rhombohedral AlOsCl6 (space group No. 166) was studied in AM05 (remark: not the ground state), where its highest spin moment of any atom equals 0.746 μB.

trigonal VNb3P4 (space group No. 156) was studied in DFT (LDA), where its DOS within ~0.2 eV of EF equals 0.611 states/eV per atom.

Sn2P2Te5 (space group P-3m1) was studied in DFT (LDA), where its lowest ω_opt(Γ) (< 0 if imaginary) equals -45.33 cm^-1.

orthorhombic Au2Na4PSb (space group No. 38) was studied in DFT (r2SCAN), where its ΔEf equals -0.55 eV atom⁻¹.

Ag2InBS4 (space group I-4) (+3% biaxial strain in the (001) plane) was studied in hybrid DFT (HSE06), where its calculated minimum direct energy gap equals 2.335 eV.

Within MS2, tetragonal AlBAs2 (space group No. 115) ([001] axis strained uniaxially by +0.8%) is found to have a calculated electronic band gap of 0.99 eV.

rhombohedral ZnNiAgLa (space group No. 160) was studied in PET-OMat-S (machine-learned potential) (remark: without LO-TO splitting), where its highest phonon wavenumber at q = 0 (without LO–TO splitting) equals 185 cm^-1.

tetragonal PbSnCd2As4 (space group No. 121) was studied in HISS, where its calculated electronic band gap equals 0.00 eV.